DFT results

gaseous Fe(iPr-amd)⁻, quintet, anion of: (N,N'-diisopropylacetamidinato)iron / ωB97X-D3(BJ) / zero-point vibrational energy: 6.619 eV
vacuum-separated ZrO₂ (011) slab containing 8 cation planes and constructed from the non-centrosymmetric orthorhombic structure (space group Pca2_1), polarization along c, NH₃ adsorbed on both sides, 1 per side per 38 Å² surface cell / r²SCAN on r²SCAN+rVV10 geometries (remark: not checked against measurements) / parent bulk phase energy with the monoclinic (P21/c) bulk set to zero: 50.0 meV per cation
Al(CH₃)₂Br* dissociation to Al(CH₃)₂* + Br* at the (111) surface of molybdenum / optB88-vdW//rev-vdW-DF2 (remark: the same calculation in rev-vdW-DF2 missed its lab check) / reaction barrier measured from the adsorbed reactant: 0.16 eV / transition-state level on the energy profile, with the gas-phase reactant as zero: -3.07 eV
o-HfO₂ (Pca2₁), Si-on-Hf substitution (Si_Hf), charge +1, spin 1/2, about C1 symmetry, nucleus: Hf with 7 O at 2.01 to 2.48 Å, 2.48 Å from the atom with the most spin / DD-PBE0 on HSE06 geometries (remark: the electron may be partly the host's own; the isotropic part lacks core polarization) / A_iso(¹⁷⁷Hf): -3.88 MHz / axial hyperfine constant b of hafnium-177 with A∥ = a + 2b: 0.17 MHz
gaseous Ga(acnac)3, acnac: 4-methylamino-3-penten-2-onato / PBE0-D3(BJ) / molecular dipole: 2.10 D / HOMO level: -5.58 eV / calculated HOMO–LUMO gap: 4.87 eV / zero-point energy (ZPE): 1213.2 kJ/mol / S°_298: 775 J/(mol K) / harmonic IR peak position of the most intense band: 1657 cm^-1
Mo(CO)₆ adsorbed on the clean NiAl(110) surface, non-dissociative adsorption, θ = 1.08 nm⁻² / r²SCAN+rVV10 (remark: this method missed its lab check; at best metastable, as a reacted form is lower in r2SCAN+rVV10) / adsorption energy, defined as E(adsorbate/surface) − E(surface) − E(free adsorbate): -1.02 eV
zinc blende Si₀.₅Ge₀.₅, Si self-interstitial (Siᵢ), ordered alloy, total magnetic moment 1 μB for q = +1 and 0 μB for q = 0 / r2SCAN (remark: one charge is never the lowest (negative U); one vibration describes it poorly; one charge would lose its carrier to a band; such values missed their lab check) / effective vibrational energy ħΩ of the charge +1 state along the +1/0 configuration coordinate: 10 meV / Huang–Rhys factor in charge state 0, starting from the geometry of charge state +1: 27 / effective vibrational energy ħΩ of the charge 0 state along the +1/0 configuration coordinate: 15 meV / emission linewidth at 0 K for electron capture by the +1 charge state: 0.12 eV
the gas-phase reaction Mg(acac)2(NMe3) → Mg(acac)2 + NMe3, acac: acetylacetonato / PBE0-D3(BJ) (remark: not checked against measurements) / bond dissociation enthalpy at 298 K: 61.2 kJ/mol / reaction entropy at 298 K and 1 bar: 156 J/(mol K)
aqueous equilibrium [WO4]²⁻ + C2H4O2 + H2O ⇌ [WO2(C2H3O2)(OH)3]²⁻, ligand, in any protonation state: acetate / r²SCAN-D4/SMD//B3LYP-D4 with 12 explicit outer waters (remark: not checked against measurements, and ωB97M-V/SMD's mean absolute error on binding constants is 1.8 log units) / log K at 25 °C: -3.1
free-standing (110) slab of monoclinic (P21/c) Hf₀.₅Zr₀.₅O₂ with 12 cation layers, layered order with Hf and Zr each on every other plane, no surface passivation / one-shot HSE06 on r²SCAN+rVV10 orbitals and geometries (remark: not checked against measurements; the k-mesh can miss a band edge) / bulk-referenced EA on the higher-vacuum-level side of the slab: 1.45 eV / electron affinity (EA) based on the bulk conduction band edge, on the side where the vacuum level is lower: 1.34 eV
MgAl₂O₄ (amorphous), reaction Mg-O + H2O → Mg-OH + H-O of one molecule with one Mg-O bond, at one 2.08 Å bond picked as typical, with the attacked Mg bonded to 5 O, and the leaving O to 1 Al and 3 Mg at angles of 89°, 109° and 128° to the bond, at the transition state / r²SCAN+rVV10 (remark: a learned potential made the glass; other bonds change too) / imaginary vibrational frequency with the remaining glass atoms frozen: 120 cm^-1 / Mg–O distance (attacked atom to leaving atom): 3.01 Å / Mg–O distance (attacked atom to the molecule's O): 2.05 Å / O–H distance (O from the molecule, H the transferred atom): 1.23 Å / internuclear distance r from the migrating H to the leaving-group O: 1.18 Å
reaction [WO₂(OH)₂(H₂O)₂] + H₄SiO₄ ⇌ [WO₂(H₃SiO₄)(OH)(H₂O)₂] + H₂O in aqueous solution, ligand, in any protonation state: silicate / LC-ωPBE-D3(BJ)/SMD//B3LYP-D4 with no outer waters (remark: not checked against measurements, and ωB97M-V/SMD's mean absolute error on binding constants is 8.1 log units) / log K at 25 °C: 2.2
reaction of adsorbed cyclo[CCHCHCHCHCH] with adsorbed O to adsorbed cyclo[CCCHCHCHCH] and OH on Ir(111) / harmonic transition-state theory on rev-vdW-DF2 (remark: this method missed its lab check on barriers) / log10(k_f/s⁻¹) at 200 °C, per site at unit coverages: -2.8 / log10(k_f/s⁻¹) at 300 °C, per site at unit coverages: 0.1 / log10(k_f/s⁻¹) at 400 °C, per site at unit coverages: 2.1 / base-10 logarithm of the per-site reverse rate constant in s⁻¹ at 300 °C and unit coverages: 3.1
HF-mediated Si–O bond breaking with H₃O⁺ participation in the oxidized-SiGe model compound SiF₃-OGe(OH)₃ in water, 1 M pre-complexed etchant, +3 explicit H2O, associative route / ωB97M-V/C-PCM//B3LYP-D4 (remark: this method missed its lab check) / Gibbs free energy change at 25 °C on going from the separated reactants to transition state 4 (breaking of the Si-O bond): 52.7 kJ/mol / relative Gibbs energy of the post-reaction complex (25 °C, separated reactants as zero): 43.6 kJ/mol
a-SiO₂ (4.1 OH/nm²), reaction O-[C3H9Si]* + MoO2Cl2 → O-MoOCl2(O[C3H9Si])* at a full inhibitor layer of hexamethyldisilazane (bound by SiMe3(NHSiMe3) + H* → SiC3H9* + SiC3H11N; 2.8 per nm²), in-plane cell area 1.45 nm², pressure of the gas 10 Pa / transition-state theory on r²SCAN+rVV10 (remark: not checked against measurements; one patch of a glass that a learned potential made; the slab has a lower form; with estimated vibrations) / log10(A / s⁻¹) for the reaction from the adsorbed state at 400 °C: 11.4 / log10 k_fwd (k_fwd in s⁻¹, adsorbed reactant) at 400 °C: 1.3
4H-SiC, H-Si pair (Hᵢ–Si_C), 4H structure, net charge -1, Cs-symmetric geometry / r2SCAN / smallest bond length r(H–Si) at the defect centre: 1.563 Å / net spin magnetic moment: 0 Bohr magnetons